[DFT (r2SCAN)] UCuP2 (space group I4/mmm): interband ε2 (0.5 eV) = 37, interband ε2 (0.75 eV) = 24, interband ε2 (1 eV) = 18, interband ε2 (1.25 eV) = 15, interband ε2 (1.5 eV) = 19, interband ε2 (2 eV) = 22
[DFT (r2SCAN)] Ni6AlGe (space group P4/mmm): interband ε2 (3 eV) = 8.6, interband ε2 (5 eV) = 7.9
[DFT (r2SCAN)] Ru5Si3 (space group P63/mcm): interband ε2 (3 eV) = 14, interband ε2 (5 eV) = 8.4
[DFT (r2SCAN)] RhPt3 (space group Cmmm): interband ε2 (0.5 eV) = 135, interband ε2 (0.75 eV) = 76, interband ε2 (1 eV) = 54, interband ε2 (1.25 eV) = 43, interband ε2 (1.5 eV) = 36, interband ε2 (2 eV) = 23
[DFT (r2SCAN)] Sr3Ni4Zn2 (space group C2/m): interband ε2 (0.5 eV) = 58, interband ε2 (0.75 eV) = 33, interband ε2 (1 eV) = 26, interband ε2 (1.25 eV) = 21, interband ε2 (1.5 eV) = 17, interband ε2 (2 eV) = 14
[DFT (r2SCAN)] Y2IrB10 (space group Pbam): interband ε2 (0.5 eV) = 13, interband ε2 (0.75 eV) = 8.7, interband ε2 (1 eV) = 8.8, interband ε2 (1.25 eV) = 8.9, interband ε2 (1.5 eV) = 9.7, interband ε2 (2 eV) = 9.2
[DFT (r2SCAN)] MgHfRuIr (space group F-43m): interband ε2 (3 eV) = 13, interband ε2 (5 eV) = 14
[DFT (r2SCAN)] Y2Pd5Sn2 (space group P4/mmm): interband ε2 (0.5 eV) = 33, interband ε2 (0.75 eV) = 33, interband ε2 (1 eV) = 30, interband ε2 (1.25 eV) = 38, interband ε2 (1.5 eV) = 35, interband ε2 (2 eV) = 16
[DFT (r2SCAN)] Sr2Pd4Al3 (space group Cmce): interband ε2 (3 eV) = 8.5, interband ε2 (5 eV) = 5.2
[DFT (r2SCAN)] SrCuGaSi2 (space group I-4m2): interband ε2 (0.5 eV) = 55, interband ε2 (0.75 eV) = 25, interband ε2 (1 eV) = 13, interband ε2 (1.25 eV) = 11, interband ε2 (1.5 eV) = 14, interband ε2 (2 eV) = 18
[DFT (r2SCAN)] ordered Ba0.5Sr0.5Mg0.5Zn0.5 (space group P4mm): interband ε2 (0.5 eV) = 85, interband ε2 (0.75 eV) = 52, interband ε2 (1 eV) = 23, interband ε2 (1.25 eV) = 13, interband ε2 (1.5 eV) = 10, interband ε2 (2 eV) = 12
[DFT (r2SCAN)] La2Mg6Zn3 (space group P-62m): interband ε2 (0.5 eV) = 103, interband ε2 (0.75 eV) = 77, interband ε2 (1 eV) = 52, interband ε2 (1.25 eV) = 27, interband ε2 (1.5 eV) = 19, interband ε2 (2 eV) = 15
[DFT (r2SCAN)] Zr2PtAl (space group Amm2): interband ε2 (3 eV) = 12, interband ε2 (5 eV) = 8.3
[DFT (r2SCAN)] SrCu6Sn6 (space group Immm): interband ε2 (3 eV) = 13, interband ε2 (5 eV) = 6.6
[DFT (r2SCAN)] Ni2IrGa3 (space group P4/mmm): interband ε2 (3 eV) = 9.9, interband ε2 (5 eV) = 8.9
[DFT (r2SCAN)] Pd3AgAu4 (space group C2/m): interband ε2 (0.5 eV) = 33, interband ε2 (0.75 eV) = 32, interband ε2 (1 eV) = 32, interband ε2 (1.25 eV) = 24, interband ε2 (1.5 eV) = 21, interband ε2 (2 eV) = 15